Simulation summary

anti-CdI2-type tantalum hemicarbide; r2SCAN; incompressibility: 273 GPa